1. SnBaGeAs2 (P42mc, tetragonal), temperature: 300, bands: hse06, carriers: electrons, doping: 19: derived from AMSET without the carriers' screening of phonons (r2SCAN's bands fitted to HSE06's, with spin-orbit coupling), and from the phonons' Boltzmann equation (r2SCAN) peak figure of merit with electrons at 300 K for the calculated lattice 0.37
2. Li3Zr3TiNi4In3Pb (Cm), temperature: 300: derived from AMSET without the carriers' screening of phonons (r2SCAN's bands fitted to HSE06's, with spin-orbit coupling), and from the phonons' Boltzmann equation (r2SCAN) peak figure of merit with electrons at 300 K for the calculated lattice 0.26
3. Zn2SrSb2 (Pnma, orthorhombic), temperature: 300: derived from AMSET without the carriers' screening of phonons (r2SCAN's bands fitted to HSE06's, with spin-orbit coupling), and from the phonons' Boltzmann equation (r2SCAN+rVV10) peak figure of merit with electrons at 300 K for the calculated lattice 0.49
4. ZnAg2GeTe4 (Pc, monoclinic): derived from AMSET without the carriers' screening of phonons (r2SCAN's bands fitted to HSE06's, with spin-orbit coupling), and from the phonons' Boltzmann equation (r2SCAN+rVV10) peak figure of merit with electrons at 300 K for the calculated lattice 0.35
5. InCdAsS (R3m, rhombohedral): derived from AMSET without the carriers' screening of phonons (r2SCAN's bands fitted to HSE06's, with spin-orbit coupling), and from the phonons' Boltzmann equation (r2SCAN+rVV10) peak figure of merit with electrons at 300 K for the calculated lattice 0.01
6. TiCu4TeSe3 (R3m, rhombohedral), temperature: 300, bands: hse06, carriers: electrons, doping: 19: derived from AMSET without the carriers' screening of phonons (r2SCAN's bands fitted to HSE06's, with spin-orbit coupling), and from the phonons' Boltzmann equation (r2SCAN) peak figure of merit with electrons at 300 K for the calculated lattice 0.31
7. Ba2SiAs4 (I-42d, tetragonal), temperature: 300: derived from AMSET without the carriers' screening of phonons (r2SCAN's bands fitted to HSE06's, with spin-orbit coupling), and from the phonons' Boltzmann equation (r2SCAN) peak figure of merit with electrons at 300 K for the calculated lattice 0.23
8. TiCu4Se4 (P-43m, cubic), temperature: 300: derived from AMSET without the carriers' screening of phonons (r2SCAN's bands fitted to HSE06's, with spin-orbit coupling), and from the phonons' Boltzmann equation (r2SCAN) peak figure of merit with electrons at 300 K for the calculated lattice 0.36